Calculated properties

| Crystal | Symmetry | Theory | Result | lab value |
|---|---|---|---|---|
| Hg2CdZnTe4 | I-42m | r2SCAN+rVV10 | theoretical density 6.88 g/cc; energy relative to competing phases 6 meV atom⁻¹; crystal binding energy relative to isolated atoms 2.15 eV atom⁻¹ | - |
| malanite (CuPt2S4) | - | r2SCAN | theoretical density 7.82 g/cc; energy relative to competing phases 44 meV atom⁻¹; crystal binding energy relative to isolated atoms 4.25 eV atom⁻¹; density of states at the Fermi level 0.53 per eV per atom | - |
| BiTaO4 | P-1 | r2SCAN+rVV10 | theoretical density 9.36 g/cc; energy relative to competing phases 5 meV atom⁻¹; crystal binding energy relative to isolated atoms 6.15 eV atom⁻¹ | BiTaO4 (phase not stated): density 9.149 g/cm³ (from XRD lattice parameters) |
| Ga2Nb3HS6 | P-3c1 | r2SCAN | theoretical density 4.18 g/cc; energy relative to competing phases 96 meV atom⁻¹; crystal binding energy relative to isolated atoms 4.69 eV atom⁻¹ | - |
| BiW2Se3SBr2Cl | C2 | r2SCAN | theoretical density 6.42 g/cc; energy relative to competing phases 26 meV atom⁻¹; crystal binding energy relative to isolated atoms 4.03 eV atom⁻¹ | - |
| Co2TlAs2 | I4/mmm | r2SCAN | theoretical density 8.19 g/cc; crystal binding energy relative to isolated atoms 3.54 eV atom⁻¹; density of states at the Fermi level 0.56 per eV per atom | - |
| benitoite-type BaSi4O9 | - | r2SCAN | theoretical density 3.80 g/cc; energy relative to competing phases 10 meV atom⁻¹; crystal binding energy relative to isolated atoms 6.38 eV atom⁻¹ | - |
| CoGe2 | Fm-3m | r2SCAN | theoretical density 7.72 g/cc; energy relative to competing phases 62 meV atom⁻¹; crystal binding energy relative to isolated atoms 4.17 eV atom⁻¹; density of states at the Fermi level 0.42 per eV per atom | CoGe2 (face-centered orthorhombic): density 7.5 g/cm³ |